{"compound": "Mg1 O4 W1", "space_group": "Cmcm", "method": "optPBE-vdW", "remark": "doubtful", "me* [m_e]": 5.02}
{"compound": "Ca1 K2 O7 Ta2", "space_group": "I4/mmm", "method": "DFT (LDA)", "me* [m_e]": 0.42}
{"compound": "Cl4 F2 Ge1 K2", "space_group": "I4/mmm", "method": "DFT-HSE06", "me* [m_e]": 0.62}
{"compound": "Ag5 Ba2 Bi1 S6", "space_group": "C2/m", "method": "rev-vdW-DF2", "me* [m_e]": 0.57}
{"compound": "Cd3 Mo1 N4", "space_group": "Pmn2_1", "method": "HISS", "me* [m_e]": 1.11}
{"compound": "Cd2 Mg1 Te4 Zn1", "space_group": "Amm2", "method": "DFT-r2SCAN", "me* [m_e]": 0.12}
{"compound": "Ba1 F6 Pt1", "space_group": "R-3m", "method": "LDA+SOC", "me* [m_e]": 1.53}
{"compound": "Ge1 Pb2 S2 Se1", "space_group": "I4/mmm", "method": "DFT-r2SCAN", "me* [m_e]": 0.20}